{"formula": "Mg7In2Ga2", "sg": "C2/m, #12", "xc": "PET-OMat-S (machine-learned potential)", "Voigt–Reuss–Hill shear modulus [GPa]": 12.31, "E_Hill [GPa]": 33.45, "VRH Poisson's ratio": 0.359, "longitudinal sound velocity v_l (polycrystalline) [km s⁻¹]": 3.914, "transverse acoustic velocity v_T in polycrystalline form [km s⁻¹]": 1.837, "elastic-constant Debye temperature T_D [K]": 218.7}
{"formula": "CaPt3Ga2", "sg": "P6/mmm, #191", "xc": "HSE12+SOC", "computed band gap [eV]": 0.00}
{"formula": "TaCo4Ga3", "sg": "I4/mmm, #139", "case": "(100) surface, 10.2 Å thick film", "xc": "HISS", "remark": "doubtful: it includes the strain energy of another functional's geometry", "E_surf [J/m²]": 1.47}
{"formula": "Sc3Ga", "sg": "Pm-3m, #221", "case": "neutral oxygen in an interstitial position, 32-atom supercell", "xc": "LDA", "mean density of states in a window of roughly ±0.4 eV centred on E_F [states/eV per atom]": 1.223}